Calculated properties

H-terminated Si(100)-(2×1) (one H per dimer atom), band of the Si-H stretch of SiH bonded to three Si (one mode per cell) at the reacting site before the step Si-H* + SiMe3(NMe2) → Si-SiMe3* + HNMe2, 1.2 nm² cell by DFT (PBEsol) (remark: not checked against measurements; rough, from few k-points) -> infrared intensity (per cell, summed over both in-plane directions) 19 km/mol
amorphous SiO2 surface with 4.1 OH groups per nm², band of the antisymmetric Si-Cl stretch of Cl bonded to Si (one mode per cell) at the reacting site before the step O-SiHCl2* + H2O → O-SiHCl(OH)* + HCl (earlier: SiHCl3 binds at O-H and loses Cl as HCl), 1.5 nm² cell by DFT (PBEsol) (remark: not checked against measurements; one small patch, and a learned potential made the glass; less sure, as it couples to atoms that were held; rough, from few k-points) -> infrared intensity (per cell, summed over both in-plane directions) 69 km/mol